With DFT (r2SCAN), we obtain for the Pd<sub>5</sub>Ge (001) surface in No. 12 (Pd-terminated, with Pd and Pd beneath and, on the other side, Pd-terminated, with Pd and Ge beneath) a mean surface energy of 1.50 J/m² and a mean tensile surface stress averaged over directions of 1.0 N/m. Calculations on the (110) surface of AgMg2AlTe4 in I-42m (ending in AgAlTe2 over Te and, on the other side, ending in Te over 2 Mg) with r²SCAN+rVV10 yield a mean surface energy of 0.46 J/m², an empty surface states below conduction bottom of 0.14 eV and a mean tensile surface stress averaged over directions of 0.4 N/m. With DFT (r2SCAN), we obtain for the La<sub>3</sub>Mn<sub>4</sub>Sn<sub>4</sub> (001) surface in No. 71 (LaSn<sub>2</sub>-terminated, with La beneath and, on the other side, La-terminated, with 2 Mn beneath) a mean surface energy of 1.13 J/m² and a mean tensile surface stress averaged over directions of 1.1 N/m. With DFT (r2SCAN), we obtain for the WMo<sub>3</sub> (10-11) surface in No. 166 (WMo-terminated, with 2 Mo beneath and, on the other side, terminated by 2 Mo, with WMo beneath) a mean surface energy of 3.29 J/m² and a mean tensile surface stress averaged over directions of 3.0 N/m.